Simulation summary

Formula, System, Functional, Remark, Result
supported Ru_5 cluster on bare β-phase Mo2N(001), "lowest-energy isomer identified, without surface reaction", RPBE, the same calculation in r2SCAN+rVV10 missed its lab check; rests on an intact structure that is metastable against reacting with the surface, "average adatom–adatom binding energy per atom of the cluster, isolated-adatom reference (positive = attractive) 0.30 eV; detachment energy of one atom to an isolated adatom 0.73 eV; energy cost of dividing into two surface-bound clusters with 3 and 2 atoms 1.56 eV"
gas-phase dissociative ionization e⁻ + SnH2(NCMe) → SnH2⁺ (as loosely held pieces) + MeCN + 2 e⁻, NCMe: acetonitrile, B2GP-PLYP-D3(BJ)//ωB97X-D3(BJ), not checked against measurements, thermodynamic threshold (T = 0 K) 8.25 eV
interstitial H in a stack of amorphous Al2O3 sandwiched between TiN(001) electrodes, "at interface 1, 1.1 Å away from the last atomic plane of the electrode, 8.6×10¹³ cm⁻²", LAK, one site in one model, number of electrons transferred from the defect to the electrode (Bader) 0.32; Bader charge of the H atom 0.35 e
w-Al0.833Lu0.167N with a 180° domain wall on (10-10), "zigzag IDB*, single disorder realization, 216 sites", LDA on r²SCAN+rVV10 geometries, not checked against measurements, "EDW 207 mJ/m²; mean DW migration barrier, planar wall, per step 466 mJ/m²"